DFT results

compound  symmetry  system  theory  electronic DOS in a window of about ±0.4 eV centered on the Fermi energy [states/eV per atom]  energy difference ΔE with respect to the unstrained lattice [meV atom⁻¹]  uniaxial stress (+ tensile, − compressive) [GPa]
PbAs  C2/m  -3% [001] uniaxial strain  rev-vdW-DF2  0.255  4.922  -1.793